cubic potassium zinc fluoride, ε_biax = -1.2% in the (110) plane | HSE06@PBE | calculated energy gap: 6.3 eV
LaAgIn₂Al intermetallic (space group I4̄m2) | DFT-HSE06 | calculated energy gap: 0.0 eV
iron gallium oxide (Fe₂Ga₂O₅) (space group P3̄m1) | BEEF-vdW | density of states N(E) averaged over approximately EF ± 0.2 eV: 0.355 states/eV per atom | spin polarisation near the Fermi level: -89.18 % | highest spin magnetic moment among all atomic sites: 3.678 μ_B
Hf₄GaC₂Te (space group P6̄m2) | DFT-PBEsol | formation energy per atom: -0.8 eV/atom
Cd2HgZnTe4 (space group Cm) | Stillinger-Weber (force field) | lowest zone-centre optic mode frequency (negative when imaginary): 46.97 cm⁻¹
cobalt sulfide (Co₂S) (space group Cmcm), external pressure of 8 GPa | r²SCAN+D3(BJ) | lattice parameter along the a axis: 3.311 Å | length of lattice vector b: 12.84 Å | cell length c: 3.484 Å | crystallographic density Dx: 6.725 g/cm3 | mean nearest-neighbour (NN) spacing: 2.128 Å | shortest S–X distance (X in the first shell): 2.122 Å
Pt₂CuAl₄ intermetallic (space group C2/m) | DFT-r2SCAN | calculated energy gap: 0.0 eV
Nb4CoPt3Al4 (space group Pm), -0.8% uniaxial strain along [010] | PET-OMAD-S (machine-learned potential) | mean atomic volume: 15 Å^3/atom
barium cadmium titanium selenide (BaCdTiSe₄) (space group P2₁/m), using the BaSrTiSe₄ cell parameters | DFT-r2SCAN | mean nearest-neighbour (NN) spacing: 2.551 Å | mean bond length between the Cd site and its 6 nearest neighbours: 3.013 Å
tin magnesium oxide (Sn₂MgO₃) (space group P2₁/m) | r²SCAN+rVV10 | mean atomic volume: 17 Å^3/atom
MgGa (space group C2/m), +0.8% uniaxial strain along [001] | BEEF-vdW | density of states N(E) averaged over approximately EF ± 0.2 eV: 0.396 states/eV per atom | average Fermi velocity: 10.49 10⁵ m/s
scandium potassium tin sulfide (ScKSnS₄) (space group Imma) | AM05 (remark: doubtful: it includes the strain energy of another functional's geometry) | formation energy per atom: -1.1 eV/atom
calcium iridium platinum oxide (Ca₂IrPtO₆) (space group P3̄m1) | MACE-MPA-0 (machine-learned potential) | mean atomic volume: 13 Å^3/atom
ordered In₀.₇₅Ga₀.₂₅As (space group I4/mmm), ε_biax = -1.6% in the (001) plane | DFT-r2SCAN | density of states N(E) averaged over approximately EF ± 0.2 eV: 0.530 states/eV per atom | ΔE vs. the undeformed cell: 6.611 meV per atom | mean biaxial stress (tension positive): -2.908 GPa
InSb (space group P63/mmc), on the lattice of InAs | DFT-r2SCAN | mean nearest-neighbour (NN) spacing: 2.858 Å | mean bond length between the Sb site and its 6 nearest neighbours: 2.858 Å
titanium tantalum oxide (TiTaO₄) (space group P2/c) | DFT-PBEsol | density of states N(E) averaged over approximately EF ± 0.4 eV: 0.462 states/eV per atom | spin polarisation near the Fermi level: 56.37 % | highest spin magnetic moment among all atomic sites: 0.719 μ_B | ΔE relative to the P21/c configuration: -7.288 meV per atom